r2SCAN+U ΔSCF run on NaBaH3 (space group Pm-3m) finished: Stokes shift of Eu²⁺ = 0.97 eV, depth of Eu²⁺'s 5d level below the conduction band = 0.26 eV
r2SCAN+U ΔSCF run on ordered Na0.5Li0.5I0.5Br0.5 (space group P3m1) finished: Stokes shift of Eu²⁺ = 0.17 eV, depth of Eu²⁺'s 5d level below the conduction band = 1.05 eV
r2SCAN+U ΔSCF run on ordered Na0.5Li0.5H (space group R-3m) finished: Stokes shift of Eu²⁺ = 0.38 eV, depth of Eu²⁺'s 5d level below the conduction band = 2.35 eV
r2SCAN+U ΔSCF run on NaBO2 (space group I-42d) finished: Stokes shift of Eu²⁺ = 0.14 eV
r2SCAN+U ΔSCF run on ordered Na0.5Li1.5Se (space group P-4m2) finished: Stokes shift of Eu²⁺ = 0.28 eV, depth of Eu²⁺'s 5d level below the conduction band = 0.74 eV
r2SCAN+U ΔSCF run on witherite (BaCO3) (space group Pnma) finished: Stokes shift of Eu²⁺ = 0.62 eV, depth of Eu²⁺'s 5d level below the conduction band = 0.45 eV